## sixfold-coordinated site on ScF3(100), reaction Sc(NH3)2* + 3 F* → Sc vacancy + ScF3(NH3)2(g) at a top Sc atom (originally bonded to 6 F), in-plane supercell area: 1.62 nm2
HSE06-D3(BJ)//r²SCAN+rVV10 results
remark: not checked against measurements; a state may be metastable; includes a rearrangement of the surface; the vacancy's form may be peculiar to r2SCAN+rVV10
desorption energy of the volatile etch product: 4.16 eV

## alpha-quartz silicon dioxide, C at the O position paired with P at the Si position, total spin moment of 1 μB in the 0 charge state and 0 μB in the -1 charge state
HISS results
remark: such values missed their lab check
emission linewidth at 0 K for electron capture by the 0 charge state: 0.68 eV
emission linewidth at 0 K for hole capture by the -1 charge state: 0.69 eV

## oxygen vacancy close to the interface between amorphous SiO2 and (-201) β-Ga2O3, 0.9 Å into the β-Ga2O3 from interface 2, total charge +1, reaction: H in the O vacancy → the vacancy + H on a nearby anion
HSE06 results
remark: one path at one site in one model; not checked against measurements
forward activation energy: 1.54 eV

## MgF2(110), ligand transfer F* + Ga(CH3)3 → CH3* + GaF(CH3)2, which hands CH3 to a top Mg atom (originally bonded to 5 F), 1.58 nm² cell
HSE06-D3(BJ)//r²SCAN+rVV10 results
remark: not checked against measurements
pre-reaction adsorption energy, negative for a bound state: -1.01 eV

## freestanding HfO2 membrane with (001) faces and 6 cation layers, derived from the polar oIII polymorph (Pca2_1), polar axis along c, uptake of 1 H2O per face per 26 Å² cell, face polarity as cut
LDA on r²SCAN+rVV10 geometries results
remark: not checked against measurements; the film left that phase as it relaxed, and what it became depends on the search
slab energy in excess of the bulk crystal and free H2O at 0 K, divided by the total area of both surfaces: 0.414 J/m²
relative energy ΔE taking the bulk m-phase (P21/c) and isolated H2O at 0 K as zero: 161.3 meV per cation

## gaseous SiH3(iPr-amd), name: (N,N'-diisopropylacetamidinato)silane
binary-encounter-Bethe (BEB) theory on G0W0 levels//ωB97X-D3(BJ) results
remark: not checked against measurements
rate coefficient for ionization by electron impact (Maxwell–Boltzmann distribution, k_BT_e = 2 eV): 8e-16 m³/s
rate coefficient for ionization by electron impact (Maxwell–Boltzmann distribution, k_BT_e = 3 eV): 6.3e-15 m³/s
rate coefficient for ionization by electron impact (Maxwell–Boltzmann distribution, k_BT_e = 5 eV): 4.1e-14 m³/s
rate coefficient for ionization by electron impact (Maxwell–Boltzmann distribution, k_BT_e = 10 eV): 2.2e-13 m³/s

## a-InGaZnO (In:Ga:Zn = 4:1:1), In atom (bonded to 5 O; 2.01 Å from the defect) at an O vacancy with one H 4.0 Å away (charge -1; as H on metal; the missing O was bonded to 4 In; the metals nearest to the vacant site are In at 1.7 Å, In at 1.9 Å, In at 2.0 Å, Zn at 3.7 Å and Ga at 3.8 Å)
r²SCAN results
remark: not checked against measurements; a learned potential made the glass; metals trap two of the electrons, and in HSE06 such forms are almost never as stable as charge +1; without the cell's charged background, about 0.2 eV higher per unit of positive charge; with the core hole its sign may differ
initial-state ΔBE(In 1s) vs. the In mean in the defect-free film: -0.14 eV
In 1s binding energy shift in the initial-state approximation, relative to the same atom without the defect: 0.29 eV

## magnesia (MgO) [Fm-3m, cubic], Sb at the Mg position, defect charge -1, concentration 1e20 cm⁻³, carrier-phonon scattering not included
HSE06 (partly with r²SCAN force constants) + T-matrix and Boltzmann transport results
remark: the same calculation in r2SCAN missed its lab check on dopants that give free carriers; the defect's scattering is probably a little low; may not be converged in the phonon mesh
lattice thermal conductivity κL at 300 K including only the force-constant perturbation of the defect: 24.2 W m⁻¹ K⁻¹

## reaction [Sn(C2H4O2)(OH)(H2O)2]⁺ + C2H3O2⁻ ⇌ [Sn(C2H3O2)2(H2O)2] + H2O in water, ligand, in any protonation state: acetate
r²SCAN-D4/SMD//B3LYP-D4 with no outer waters results
remark: the same calculation in ωB97M-V/SMD missed its lab check; the method's mean absolute error on like measurements is 10.1 log units
log₁₀ K_bind (25 °C): 9.1

## one Hf adatom at the A step of Co(0001), the step with a square microfacet
transition-state theory on RPBE results
remark: the same calculation in r2SCAN+rVV10 missed its lab check on barriers
hop-over (roll-over) step-descent rate per path at 25 °C: 0.079 s⁻¹
hop-over (roll-over) step-descent rate per path at 100 °C: 35 s⁻¹
hop-over (roll-over) step-descent rate per path at 250 °C: 36000 s⁻¹
hop-over (roll-over) step-descent rate per path at 400 °C: 1.7e+06 s⁻¹

## gas-phase ion-pair formation e⁻ + InCpCl2 → InCl2⁻ + Cp⁺ + e⁻
CCSD(T)//ωB97X-D3(BJ) results
remark: not checked against measurements
thermodynamic energy threshold E_thr at 0 K: 7.32 eV

## a-InZnO (In:Zn = 1:2), O atom (neighbours Zn at 1.98 Å (which has 4 O), Zn at 2.03 Å (4 O), In at 2.20 Å (5 O), In at 2.24 Å (6 O)), quenched sample no. 6, free of defects, convolved with a 1 eV broadening function, energies calibrated on the observed peak of ZnO
r²SCAN with a full core hole results
remark: such values missed their lab check; a learned potential made the glass
O K-edge onset energy (σ = 0.25 Mb): 531.83 eV
absorption-weighted mean photon energy ⟨E⟩ at the O K edge from 528 to 548 eV: 538.24 eV
O K-edge XANES peak energy (peak 1 of 2): 533.6 eV
energy of the 2nd of 2 maxima in the oxygen K-edge X-ray absorption spectrum: 546.6 eV

## molybdenum disilicide (MoSi2) [I4/mmm, tetragonal], Nb diffusing by the vacancy mechanism, Mo-site substitutional–vacancy pair, vacancy also on the Mo site
optB86b-vdW on r²SCAN geometries results
remark: not checked against measurements; a structure wasn't relaxed in its final electronic state; an upper bound; activation energies built on it missed their lab check
migration energy in the (001) plane: 5.94 eV
upper bound on the migration barrier for three-dimensional diffusion: 8.67 eV
maximum saddle-point energy of the dopant-moving jumps, with the lowest dopant–vacancy pair as zero: 5.31 eV

## one additional Ti atom in an amorphous SiOₓ network with x = 1.5, most stable site in each amorphous cell, cell-averaged
HSE06 on r²SCAN geometries results
remark: not checked against measurements; the glass is a bond-switching model; charge or spin leaves the guest in some cells
(+1/+2) charge transition level above the VBM: 1.32 eV
(0/+1) charge transition level above the VBM: 2.09 eV

## a-GaZnO (Ga:Zn = 1:2), O atom (bonded to 2 Ga and 1 Zn; 3.80 Å from the defect) at an O vacancy with one H 2.6 Å away (charge -1; as H on metal; the missing O was bonded to 4 Zn; the metals nearest to the vacant site are Zn at 1.5 Å, Zn at 1.6 Å, Zn at 1.8 Å, Zn at 2.1 Å and Zn at 3.5 Å)
LAK on r²SCAN geometries results
remark: such values missed their lab check; a learned potential made the glass; metals trap two of the electrons, and in HSE06 such forms are almost never as stable as charge +1
¹⁷O QCC (C_Q): 3.81 MHz

## aqueous GaF2(H2O)-OGa(OH)2(H2O) + H3PO4 reaction (Ga–O cleavage, Ga2O3 cluster model), extra explicit waters: 3, etchant: 1 M, path: new group binds to the metal first
LC-ωPBE-D3(BJ)/SMD//B3LYP-D4 results
remark: this method missed its lab check; the metal has fewer neighbors than in many solids, so may react far more easily than its film; the metal may hold too few waters; ωB97M-V's barriers on metals are below measured ones; forms with a further bridge, which can be much lower, were left out
overall free-energy barrier ΔG‡ (25 °C, largest climb from the reactants or any earlier minimum): 32.5 kJ mol⁻¹
decadic logarithm of the Eyring–Polanyi rate per bond in s⁻¹ at 25 °C with etchant at 1 mol dm⁻³: 7.1